Simulation summary

Formula	Symmetry	Method	Resistivity times mean free path along worst axis [×10⁻¹⁶ Ω m²]	Spin polarisation of current [%]
Sc5MnCo6	Immm, no. 71	r2SCAN	21.1	3
Sr12Sn4N3	P4/mmm, no. 123	r2SCAN	93.5	-3